{"compound": "Ge1 Se1 Sn4 Te4", "space_group": "#160", "method": "r²SCAN+rVV10", "mean electron mass [electron masses]": 0.21}
{"compound": "Ga1 Ge2 Mg6", "space_group": "#71", "method": "r²SCAN", "electrons per atom (filled shells, Ge 4p)": 4.5, "band centre from the Fermi level (filled shells, Ge 4p) [eV]": -2.22}
{"compound": "BiGa2IrO8", "space_group": "Cmmm", "method": "r²SCAN", "energy above hull [meV/atom]": 35, "cohesive energy [eV/atom]": 4.51, "density [g/cm³]": 8.34, "formation energy with spin-orbit coupling [eV/atom]": -1.328}
{"compound": "Cs2 O3 Zn2", "space_group": "#12", "method": "r²SCAN", "quadrupole coupling size (Zn) [MHz]": 18.3, "highest NQR line (Zn) [MHz]": 5.41}